Computed values

## Ga2PAs, thin film exposing the (100) face, approximately 8 Å in thickness, {11-20}-oriented in the parent hexagonal frame, antimony in place of the outermost arsenic
DFT-PBE results
mean distance to the nearest neighbour: 2.398 Å
height between the outermost atoms: 7.070 Å
distance from a replaced site to the nearest atom of the rest of the film: 2.619 Å